trigonal Si2GeSn (P3m1) was studied in DFT-r2SCAN, where its cell length a equals 4.071 Å and its lattice parameter c equals 6.748 Å.